HSE06 gives V3LaO9 [P2_1/m] a computed smallest direct gap of 4.38 eV, a theoretical density of 4.16 g cm⁻³ and an energy above the lowest-energy combination of other phases of 23 meV/atom.